{"compound": "Br-covered Pd(111) at a coverage of 5.1 Br atoms/nm², starting from the clean surface", "system": "cell area 0.79 nm²", "method": "r2SCAN+rVV10", "remark": "from a provisional projection; its electronic state is in doubt; r2SCAN+rVV10's magnetism here may be an artefact", "initial mean ICOHP of intact Pd–Pd backbonds, surface Pd later bonded to 1 added Br [eV]": -0.91, "mean ICOHP of remaining palladium–palladium back bonds after the modification at surface Pd attached to 1 added Br [eV]": -0.85}